Y2TeSeF2 (space group C2/m, no. 12), biaxial ε∥ = +1%, (010) plane / r2SCAN (remark: doubtful) / mean electronic relative permittivity 5.771 / long-wavelength refractive index (mean over directions) 2.402
InLi2RbCl6 (space group R-3, no. 148) / HLE16 / mean electronic relative permittivity 2.194 / long-wavelength refractive index (mean over directions) 1.481 / birefringence (extraordinary less ordinary index) -0.078
InGaAlN3 (space group P63mc) / PBEsol (remark: doubtful) / mean electronic relative permittivity 6.351 / mean lattice thermal conductivity at 300 K 69.06 W/(m K) / lattice thermal conductivity across the c axis at 300 K 82.68 W/(m K) / mean lattice thermal conductivity at 300 K with a single isotope of each element 70.92 W/(m K) / long-wavelength refractive index (mean over directions) 2.520
Cd2MgAsClI2 (space group Pm, no. 6) / EV93 / mean electronic relative permittivity 4.617 / long-wavelength refractive index (mean over directions) 2.149
Ba4N2HBr (space group R-3m, no. 166) / PBEsol (remark: doubtful) / mean electronic relative permittivity 6.271 / long-wavelength refractive index (mean over directions) 2.504
Zn2ScSbSO5 (space group P1, no. 1) / PBEsol / mean electronic relative permittivity 5.652 / long-wavelength refractive index (mean over directions) 2.377
Na2Mg2SbBi (space group P4mm) / PBEsol (remark: doubtful) / mean electronic relative permittivity 11.65 / mean lattice thermal conductivity at 300 K 1.959 W/(m K) / lattice thermal conductivity across the c axis at 300 K 2.328 W/(m K) / lattice thermal conductivity along the c axis at 300 K 1.221 W/(m K) / mean lattice thermal conductivity at 300 K with a single isotope of each element 1.999 W/(m K) / long-wavelength refractive index (mean over directions) 3.413
CsYIn2Br3Cl3 (space group P1) / PBEsol / mean electronic relative permittivity 3.722 / long-wavelength refractive index (mean over directions) 1.929
Ti2InTlO7 (space group C2, no. 5) / N12 / mean electronic relative permittivity 4.912 / long-wavelength refractive index (mean over directions) 2.216
Ga4SiO8 (space group C2/m, no. 12) / r2SCAN+D4 / mean electronic relative permittivity 3.469 / long-wavelength refractive index (mean over directions) 1.863
In3TaS4 (space group I-43m) / r2SCAN / mean electronic relative permittivity 7.665 / long-wavelength refractive index (mean over directions) 2.768 / birefringence (extraordinary less ordinary index) 0.000
KAuI2 (space group P63/mmc) / PBEsol / mean electronic relative permittivity 2.816 / long-wavelength refractive index (mean over directions) 1.678 / birefringence (extraordinary less ordinary index) 0.400